Calculations on TiRhCu (Pnma, No. 62) with DFT-r2SCAN yield an Im ε_inter at ħω = 3 eV of 21 and an Im ε_inter at ħω = 5 eV of 9.6.
With DFT-r2SCAN, we obtain for RuPdZnGa (Pmmm, No. 47) an Im ε_inter at ħω = 3 eV of 13 and an Im ε_inter at ħω = 5 eV of 5.7.
With DFT-r2SCAN, we obtain for BaPd6Al12 (R-3m, No. 166) an Im ε_inter at ħω = 0.5 eV of 69, an Im ε_inter at ħω = 0.75 eV of 59, an Im ε_inter at ħω = 1 eV of 42, an Im ε_inter at ħω = 1.25 eV of 34, an Im ε_inter at ħω = 1.5 eV of 33 and an Im ε_inter at ħω = 2 eV of 25.
Calculations on Ti3NiAl2N (Fd-3m, No. 227) with DFT-r2SCAN yield an Im ε_inter at ħω = 0.5 eV of 53, an Im ε_inter at ħω = 0.75 eV of 70, an Im ε_inter at ħω = 1 eV of 38, an Im ε_inter at ħω = 1.25 eV of 26, an Im ε_inter at ħω = 1.5 eV of 25 and an Im ε_inter at ħω = 2 eV of 17.
With DFT-r2SCAN, we obtain for Sc2Mn3Si (P63/mmc, No. 194) an Im ε_inter at ħω = 3 eV of 12 and an Im ε_inter at ħω = 5 eV of 8.0.
Calculations on Y3Ni2Cu (P4/mmm) with DFT-r2SCAN yield an Im ε_inter at ħω = 0.5 eV of 51, an Im ε_inter at ħω = 0.75 eV of 24, an Im ε_inter at ħω = 1 eV of 16, an Im ε_inter at ħω = 1.25 eV of 15, an Im ε_inter at ħω = 1.5 eV of 12 and an Im ε_inter at ħω = 2 eV of 8.0.
Calculations on Rh2SiAs (Pmc21, No. 26) with DFT-r2SCAN yield an Im ε_inter at ħω = 0.5 eV of 3.7, an Im ε_inter at ħω = 0.75 eV of 5.7, an Im ε_inter at ħω = 1 eV of 8.8, an Im ε_inter at ħω = 1.25 eV of 11, an Im ε_inter at ħω = 1.5 eV of 16 and an Im ε_inter at ħω = 2 eV of 18.
With DFT-r2SCAN, we obtain for Mg15Sb (P-6m2, No. 187) an Im ε_inter at ħω = 0.5 eV of 168, an Im ε_inter at ħω = 0.75 eV of 119, an Im ε_inter at ħω = 1 eV of 85, an Im ε_inter at ħω = 1.25 eV of 47, an Im ε_inter at ħω = 1.5 eV of 30 and an Im ε_inter at ħω = 2 eV of 15.
With r2SCAN+rVV10, we obtain for TiTaTe4 (C2/m, No. 12) an Im ε_inter at ħω = 3 eV of 8.2 and an Im ε_inter at ħω = 5 eV of 9.1.
With r2SCAN+rVV10, we obtain for IrTeSe (P3m1, No. 156) an Im ε_inter at ħω = 3 eV of 15 and an Im ε_inter at ħω = 5 eV of 6.8.
Calculations on Cu3Au5 (P4/mmm, No. 123) with DFT-r2SCAN yield an Im ε_inter at ħω = 0.5 eV of 43, an Im ε_inter at ħω = 0.75 eV of 20, an Im ε_inter at ħω = 1 eV of 7.7, an Im ε_inter at ħω = 1.25 eV of 3.9, an Im ε_inter at ħω = 1.5 eV of 2.2 and an Im ε_inter at ħω = 2 eV of 6.6.
Calculations on Ba3Cu9Zn2 (Immm, No. 71) with DFT-r2SCAN yield an Im ε_inter at ħω = 0.5 eV of 75, an Im ε_inter at ħω = 0.75 eV of 49, an Im ε_inter at ħω = 1 eV of 37, an Im ε_inter at ħω = 1.25 eV of 27, an Im ε_inter at ħω = 1.5 eV of 21 and an Im ε_inter at ħω = 2 eV of 10.
Calculations on GdPtP (P-6m2, No. 187) with DFT-r2SCAN yield an Im ε_inter at ħω = 0.5 eV of 14, an Im ε_inter at ħω = 0.75 eV of 20, an Im ε_inter at ħω = 1 eV of 12, an Im ε_inter at ħω = 1.25 eV of 8.7, an Im ε_inter at ħω = 1.5 eV of 13 and an Im ε_inter at ħω = 2 eV of 16.
With DFT-r2SCAN, we obtain for SrPd4Cu2Ga (R-3m, No. 166) an Im ε_inter at ħω = 0.5 eV of 86, an Im ε_inter at ħω = 0.75 eV of 56, an Im ε_inter at ħω = 1 eV of 36, an Im ε_inter at ħω = 1.25 eV of 19, an Im ε_inter at ħω = 1.5 eV of 18 and an Im ε_inter at ħω = 2 eV of 13.
With DFT-r2SCAN, we obtain for ZrCu4 (I4/m, No. 87) an Im ε_inter at ħω = 0.5 eV of 35, an Im ε_inter at ħω = 0.75 eV of 40, an Im ε_inter at ħω = 1 eV of 41, an Im ε_inter at ħω = 1.25 eV of 32, an Im ε_inter at ħω = 1.5 eV of 23 and an Im ε_inter at ħω = 2 eV of 21.
With DFT-r2SCAN, we obtain for LaCrFeC2 (I-4m2) an Im ε_inter at ħω = 3 eV of 8.3 and an Im ε_inter at ħω = 5 eV of 9.3.